## Si(100)-(2×1) with 0.5 ML OH and 0.5 ML H (one of each on every dimer, OH all on one side of the row), gain peak (mostly the antisymmetric C-H stretch of CH3 bonded to Si) in the infrared difference spectrum (after less before, reacting groups only, field normal to the surface, 20 cm-1 line width) of the step O-H* + SiMe3(NMe2) → O-SiMe3* + HNMe2, 1.2 nm² cell
r2SCAN+rVV10 results
remark: not checked against measurements; this method's intensities are noisy on Si and Ge, and weak ones by twofold or more; the product may have lower forms
IR intensity increase ΔI per cell, as one line of the same peak height: 18 km/mol

## a-HfO2 (6.7 OH/nm²), full inhibitor layer of pyrrole (bound by pyrrole + OH* → C4H4N* + H2O), 1.19 nm² cell, 3.3 molecules per nm²
r2SCAN+rVV10 results
remark: one patch of a glass that a learned potential made; the full layer is unfavourable at 200 °C and 100 Pa
HOMO level of the slab relative to vacuum: -5.22 eV
conduction-band edge of the slab with respect to the vacuum level: -2.30 eV

## the gas-phase ion-pair formation e⁻ + CrOF → CrF⁺ + O⁻ + e⁻
ωB97M-V//ωB97X-D3(BJ) results
remark: not checked against measurements; unsure, as CCSD(T) disagrees
0 K thermochemical threshold energy: 11.35 eV

## [YCl(H2O)7]2+ = [YCl(OH)(H2O)6]+ + H+ (aqueous)
LC-ωPBE-D3(BJ)/SMD//B3LYP-D4 with no outer waters and a literature proton hydration energy results
remark: the same calculation in ωB97M-V/SMD missed its lab check; the method's mean absolute error on like measurements is 4.1 log units
pK_a at 25 °C: 10.3

## cobalt monoaluminide (Pm-3m, No. 221), γ-line for a rigid shift of 1/2[1-11] on the (110) plane, under 3% compressive strain along the plane's normal, counting the work against that constant stress
LDA on r2SCAN geometries results
remark: not checked against measurements
unstable stacking-fault energy, relaxed only along the normal: 1777 mJ/m²
generalized stacking fault energy (GSFE) at the end of the slip path, relaxed only normal to the fault plane: 1685 mJ/m²

## interstitial O atom beneath the Al3Ti(110) surface with Al termination, the most weakly bound atom of an adsorbed layer of 10.0 O atoms/nm² (7 per cell), with the others left on the surface, most stable site 2.15 to 5 Å deep
r2SCAN+rVV10 on rescaled rev-vdW-DF2 geometries results
remark: the same calculation in rev-vdW-DF2 missed its lab check on pure metals; the layer reconstructs the surface, and other reconstructions may be lower; reference state: metastable, as a structure with one of the layer's atoms under the surface lies lower
relative energy vs. surface O: 1.56 eV

## interstitial H in amorphous In-Ga-Zn oxide (In:Ga:Zn = 1:3:2), charge +1, as a hydroxyl whose O is bonded to Ga at 1.91 Å, Zn at 2.02 Å, In at 2.53 Å, with the next O 2.18 Å from H
r2SCAN results
remark: a learned potential made the glass; this method's wavenumbers just missed their lab check
O-H stretching mode frequency (harmonic): 3569 cm-1
R_O-H: 0.975 Å
q_Bader(H): 0.61 e

## Al3Ru2 (I4/mmm, No. 139), interstitial chlorine atom, most stable site, Cl next to 2 Al and 4 Ru, Cl taken from Cl2 gas
r2SCAN+rVV10 on rescaled r2SCAN geometries results
remark: not checked against measurements
heat of solution without zero-point correction: 4.08 eV
energy of solution corrected for zero-point vibrations using r2SCAN frequencies: 4.13 eV

## bare Ru(0001) slab, tetraisopropoxohafnium adsorbed, 1.57 nm² cell
RPBE//r2SCAN+rVV10 results
remark: not checked against measurements
adsorption energy for molecular (undissociated) adsorption, negative if favorable: 0.97 eV

## [Ge(HPO4)(OH)3]- in aqueous media, tetrahedral, singlet, ligand bound by 1 phosphoryl O, protonated at phosphoryl O; ligand, in any protonation state: phosphate
B3LYP-D4/C-PCM with 12 explicit outer waters results
⟨r(Ge–O_phosphoryl)⟩: 1.790 Å
average Ge–O(hydroxide) bond length: 1.769 Å
count of donated hydrogen bonds to outer-sphere water: 3
no. of H-bonds accepted from outer H₂O: 7

## unsaturated bond on a Si atom bonded to three other Si atoms, close to the interface of Si2N2O on Si(001), 1.0 Å into the Si from interface 2
TASK results
remark: one site in one model; shallow levels aren't counted
stable defect charge at E_F − E_V = 0, with E_V that of Si: 0.00 e
q at E_F = E_CBM of Si: -1 e

## tetragonal P42/nmc ZrO2 with Er substituting 6.25% of the cation sites and charge-compensating vacancies on 1.56% of the O sites, clamped to the polar phase's (001) plane at -2% biaxial strain, in its own lowest orientation, one quasi-random Zr30Er2O63 cell
LDA results
remark: not checked against measurements
shortest edge length of the pseudo-cubic unit cell: 4.930 Å
intermediate axis length of the pseudocubic unit cell: 5.079 Å
largest pseudocubic lattice parameter: 5.115 Å

## In-Zn-O in the amorphous phase (In:Zn at. ratio 1:3), O atom (bonded to 1 In and 3 Zn; to 1 In and 4 Zn without the defect; 3.22 Å from the defect) at an O vacancy (charge 0; the missing O was bonded to 2 In and 2 Zn; nearest metals In at 1.4 Å, Zn at 2.1 Å, In at 2.7 Å, Zn at 3.2 Å and Zn at 3.3 Å)
r2SCAN results
remark: not checked against measurements; a learned potential made the glass; includes a lasting rearrangement of the glass; with the core hole its sign may differ
initial-state chemical shift of the O 1s binding energy from its mean in the defect-free film: 0.05 eV
O 1s binding energy shift in the initial-state approximation, relative to the same atom without the defect: -0.07 eV

## the gas-phase dissociation SO(OH)2 → SO(OH) + OH, parent molecule: sulfurous acid
B2GP-PLYP-D3(BJ)//ωB97X-D3(BJ) results
remark: not checked against measurements
D_0: 3.02 eV

## In-Ga-Zn oxide (amorphous, 5:1:3 metal atomic ratio), H atom (neighbours In at 1.83 Å (which has 5 O), Zn at 1.87 Å (4 O), In at 2.27 Å (5 O); nearest O at 2.34 and 2.41 Å) at interstitial H (charge -1; as H on metal; nearest metals In at 1.8 Å, Zn at 1.9 Å, In at 2.3 Å, Ga at 2.5 Å and Zn at 3.4 Å)
LAK on r2SCAN geometries results
remark: such values missed their lab check, which had only other elements; a learned potential made the glass; usually not the lowest form at this charge
electric quadrupole coupling constant C_Q of the ²H nucleus: 0.034 MHz
asymmetry parameter of the nuclear quadrupole interaction: 0.58

## InGaZnO4 (amorphous, low density, 4.75 g/cm³), Zn atom (neighbours O at 1.85, 1.95 and 2.01 Å; nearest metal In at 2.99 Å; 2.25 Å from the defect) at an O vacancy holding one H (charge 0; as H on metal; the missing O was bonded to 1 In, 1 Ga and 1 Zn; nearest metals In at 1.7 Å, Zn at 2.2 Å, Zn at 3.2 Å, In at 3.4 Å and Ga at 3.4 Å)
r2SCAN results
remark: a learned potential made the glass; this form is never the stable one in HSE06
s-projected atomic spin population (PAW sphere): 0.002 electrons
p contribution to the atom's net spin in its projector augmented-wave (PAW) sphere: 0.004 electrons
d-orbital spin population in the atom's PAW sphere: 0.005 electrons

## In-Zn-O in the amorphous phase (In:Zn at. ratio 1:1), O atom (bonded to 2 In and 2 Zn at 2.02 to 2.18 Å), defect-free, quenched sample 4
r2SCAN with semicore states results
remark: such values missed their lab check; a learned potential made the glass
¹⁷O quadrupole coupling constant (C_Q): -2.37 MHz

## Ir(111) with 1.0 Br per nm² on its terrace, etch step *IrBr + *Br → IrBr2(g) (the Ir is an adatom, and takes Br from the terrace), 1.02 nm² cell
r2SCAN+rVV10 results
remark: not checked against measurements; the open-shell product is less sure
reaction energy to the separated products: 5.01 eV
desorption energy of the product molecule: 4.78 eV

## intermediate of the gas-phase reaction HfCpCl3 + HOSiH2OSiH2OH → Hf(OSiH2OSiH2OH)Cl3 + CpH, singlet, whose only reacting bonds are the old Hf-C and the old H-O and the new Hf-O and the new H-C; path: direct proton transfer from the second OH; second reactant: a molecular model of a pair of neighbouring silanols; surface modeled: silica
r2SCAN-D4//ωB97X-D3(BJ) results
remark: not checked against measurements
relative enthalpy ΔH at 298 K (isolated reactants taken as zero): -78.4 kJ/mol

## PO(OMe)3 adsorbed on bare Cu(111), coverage 1.14 per nm², intact
rev-vdW-DF2 results
remark: the same calculation in r2SCAN+rVV10 missed its lab check
adsorption energy, negative when adsorption is favourable: -0.77 eV

## oxygen interstitial (O_i) in a-In-Ga-Zn-O with In:Ga:Zn = 2:1:1, at a site where it rests at charge 0 as a peroxide ion, with O bonded to In at 2.12 Å, In at 2.22 Å, and O bonded to Zn at 2.01 Å, In at 2.16 Å
HISS results
remark: a learned potential made the glass; not checked against measurements, and a related check on crystals missed; one site in one model
(0/2−) thermodynamic transition level below the conduction band edge: 0.86 eV
(0/2−) thermodynamic transition level above the valence band edge: 2.31 eV

## an interstitial O2 molecule in amorphous In-Ga-Zn oxide (In:Ga:Zn = 1:3:6)
HSE06 (relaxed in HSE06) results
remark: a learned potential made the glass; not checked against measurements, and a related check on crystals missed
SD of ε(0/-2) over sites next to voids: 0.29 eV
SD of ε(0/-1) over sites next to voids: 0.32 eV
SD of ε(-1/-2) over sites next to voids: 0.38 eV

## bare Mo(110) slab, reaction Mo(NtBu)2(NMe2)2 → Mo(NtBu)(NMe2)2* + NtBu* (Mo(NtBu)2(NMe2)2 = bis(tert-butylimido)bis(dimethylamido)molybdenum) at a full inhibitor layer of 3-hexyne (bound by hexyne → C6H9* + ½ H2; 3.3 per nm²), 1.54 nm² cell, gas at 10 Pa
transition-state theory on r2SCAN+rVV10 results
remark: not checked against measurements; from a constrained structure, not a true saddle; its electronic state is in doubt; the final products' energy is unknown; with estimated vibrations
log10 of the net rate per site in s⁻¹ at 150 °C, ignoring competing reactions: -70.1
log10 of the net rate per site in s⁻¹ at 250 °C, ignoring competing reactions: -57.9
log10 of the net rate per site in s⁻¹ at 350 °C, ignoring competing reactions: -49.6

## P63mc 4H-SiC with 0.781% substitution of Si by Sb (3.8×10²⁰ cm⁻³), periodic array of neutral dopants, site beside 4 C (hexagonal), at the undoped r2SCAN lattice, site symmetry 3m, no spin-orbit coupling
LAK on r2SCAN geometries results
remark: the same calculation in HSE06 missed its lab check; another form is close in energy, and other methods may prefer it
Fermi level position above the VBM: 3.179 eV
electron optical mass: 0.416 m₀
Drude plasma frequency: 1.12 eV

## gas-phase dissociative ionization e⁻ + nBu → C2H5⁺ + C2H4 + 2 e⁻, parent molecule: butyl radical
r2SCAN-D4//ωB97X-D3(BJ) results
remark: not checked against measurements
0 K thermochemical threshold energy: 9.27 eV

## the gas-phase reaction SrF2 → SrF + F
a collision-limit estimate on ωB97M-V//PBE0-D3(BJ) results
remark: not checked against measurements
log10 of the upper limit to the high-pressure-limit rate constant (s⁻¹) at 200 °C: -47.6
log10 of the upper limit to the high-pressure-limit rate constant (s⁻¹) at 300 °C: -36.5
log10 of the upper limit to the high-pressure-limit rate constant (s⁻¹) at 400 °C: -28.7

## AlCl3 adsorbed on GaN(0001), with H on three in four of the top Ga atoms, coverage 0.95 per nm², intact
r2SCAN+rVV10 results
remark: not checked against measurements; partly dissociated, with a bond stretched by over 18%; the slab has an unscreened polarization field; a bond of the surface opens
adsorption energy relative to ½ Al2Cl6: -1.63 eV

## wurtzite AlN (P63mc), vacancy of Al next to a vacancy of N, charge +3, spin 3/2, about Cs symmetry, nucleus: Al with 4 N at 1.87 to 1.89 Å, 1.89 Å from the atom with the most spin, mean of 2 alike, the higher in isotropic coupling's size of 2 such
DD-PBE0 on HSE06 geometries results
remark: a state with opposed spins is lower; the ground state is unsure; the isotropic part lacks core polarization
²⁷Al isotropic hyperfine coupling constant: -9.60 MHz
b(²⁷Al) = (A_∥ − A_iso)/2: 0.30 MHz

## gaseous BMe(NH3), name: ammine(methyl)boron
PBE0-D3(BJ)//ωB97X-D3(BJ) results
remark: not checked against measurements
vertical ionisation energy (VIE): 6.11 eV
first adiabatic ionization energy: 5.63 eV

## a single Co adatom at an A step (with a square microfacet) of Al(111)
RPBE results
remark: the adatom is metastable, as it's lower once it enters or rearranges the surface
E(step foot) − E(terrace): -1.291 eV

## the gas-phase dissociative electron attachment e⁻ + BHCl → BCl⁻ + H
CCSD(T)//ωB97X-D3(BJ) results
remark: not checked against measurements
0 K thermochemical threshold energy: 2.70 eV

## an adlayer of NH2 on Si-terminated MnP-type RhSi(011) (axes b < a < c), 1.58 nm² cell
RPBE//rev-vdW-DF2 results
remark: not checked against measurements; the surface itself rearranges
adsorbate formation energy averaged over the layer, 7.6 nm⁻², with chemical potentials set by NH3(g) and H2(g): -0.14 eV
adsorbate formation energy averaged over the layer, 10.1 nm⁻², with chemical potentials set by NH3(g) and H2(g): 0.12 eV
adsorbate formation energy averaged over the layer, 12.6 nm⁻², with chemical potentials set by NH3(g) and H2(g): 0.32 eV
adsorbate formation energy averaged over the layer, 13.3 nm⁻², with chemical potentials set by NH3(g) and H2(g): 0.37 eV